At the ωB97M-V with measured sublimation enthalpies and rev-vdW-DF2's formation energy of the solid level, the reaction Ni(iPr-amd)2(g) + 2/3 Si3H8(g) → NiSi2(s) + 2 CH3CH(CH3)NCCH2(g) + 2 CH3CN(g) + C2H2(g) + 20/3 H2(g) (iPr-amd: N,N'-diisopropylacetamidinate) (remark: this method missed its lab check) shows a reaction enthalpy at 298 K of 5.98 eV.
According to rev-vdW-DF2, the surface reaction MoF₆* + H* → MoF₅* + HF* on the Si-terminated Mo₅Si₃(110) surface (remark: this method puts whole depositions too far uphill) has a reaction energy (each species adsorbed separately) of 0.08 eV.
According to harmonic transition-state theory on r2SCAN+rVV10//rev-vdW-DF2, CCHCH₂CHCCH₂CH₂CHO(a) → CCHCH₂CCCH₂CH₂CHO(a) + H(a) on the Ru(0001) facet (remark: the same calculation in rev-vdW-DF2 missed its lab check on barriers) has a log10 of the forward rate constant in s⁻¹ (200 °C) of 12.7, a log10 of the forward rate constant in s⁻¹ (300 °C) of 12.8, a log10 of the forward rate constant in s⁻¹ (400 °C) of 12.9 and a log10 of the backward rate constant in s⁻¹ (300 °C, per site at unit coverages) of 5.7.
At the r²SCAN level, interstitial H diffusion in HfSiO₄ (space group I4₁/amd) (path: the lowest for long-range travel, charge -1) (remark: not checked against measurements) shows a migration barrier at a hydrostatic volume change of -1.5% of 0.419 eV, a migration barrier at a hydrostatic volume change of +1.5% of 0.454 eV, a migration barrier at -2% biaxial strain in the (001) plane of 0.434 eV, a migration barrier at +2% biaxial strain in the (001) plane of 0.405 eV, a migration barrier at -1% strain under uniaxial stress along [100] in the most favourable orientation of 0.464 eV and a migration barrier at +1% strain under uniaxial stress along [100] in the most favourable orientation of 0.456 eV.
According to r2SCAN+rVV10, the (010) 180° domain wall in orthorhombic Pca21 ZrO₂ (with the tetragonal pattern reversed and the polar layers in register, which is locally Pbca, strained across the polar axis by 0% along a and +3% along b) (remark: not checked against measurements) has a wall energy of 5.6 mJ/m², a barrier for the whole wall to move one step (with oxygen staying in its cation tetrahedron) of 479.7 mJ/m², a field that removes the barrier for the whole wall to move at 0 K (with oxygen staying in its cation tetrahedron) of 25 MV/cm, a change in polarization across the wall (with oxygen staying in its cation tetrahedron) of 97.5 μC/cm² and an expansion across the wall of -3 pm.
At the one-shot HSE06 on r2SCAN+rVV10 orbitals and geometries level, an unsupported 6-cation-layer slab model of the (112̄0) surface of α-Ga₂O₃ (corundum, R3̄c) (indexed on a 5.0 × 5.0 × 13.4 Å cell, with 2 HF taken up on each face per 39 Å² cell) (remark: not checked against measurements; sensitive to the arrangement of H) shows a change in ionisation energy from the bare film (from the bulk band edge, mean of both faces) of -0.19 eV.
At the r²SCAN level, an O atom (bonded to 1 In and 2 Ga; 2.89 Å from the defect) at an O vacancy holding one H (charge +1; as H on metal; the missing O was bonded to 2 In and 2 Ga; nearest metals Ga at 1.8 Å, Ga at 2.1 Å, In at 2.5 Å, In at 2.5 Å and Zn at 3.2 Å) in amorphous In-Ga-Zn oxide (In:Ga:Zn = 4:2:3) (remark: not checked against measurements; a learned potential made the glass; without the cell's charged background, about 0.2 eV higher per unit of positive charge; with the core hole its sign may differ) shows an initial-state O 1s binding-energy shift (relative to its element's mean in the defect-free film) of 0.23 eV and an initial-state O 1s binding-energy shift (relative to the same atom without the defect) of 0.13 eV.
At the optB88-vdW//rev-vdW-DF2 level, the reaction C2H5* → CH3CH* + H* on Co/Si-terminated CoSi2(110) (remark: the same calculation in rev-vdW-DF2 missed its lab check) shows an activation barrier from the adsorbed reactant of 0.65 eV.